r2SCAN+U run on orthorhombic YMnO2(BO3) (P212121, #19) finished: ΔHf = -2.80 eV atom⁻¹
r²SCAN run on ScSiO2(BO3) (P-1), no spin finished: cell volume per atom = 11.4 Å^3/atom
r2SCAN+rVV10 run on monoclinic AgCdGaTe3 (Cm, #8) finished: mass density = 5.88 g/cm3, signed distance to the hull of all other phases (positive above) = 22 meV per atom, cohesive energy (E_coh) = 2.86 eV atom⁻¹
r2SCAN+rVV10 run on monoclinic RhTaMoO7 (P21, #4) finished: mass density = 7.12 g/cm3, signed distance to the hull of all other phases (positive above) = 35 meV per atom, cohesive energy (E_coh) = 6.16 eV atom⁻¹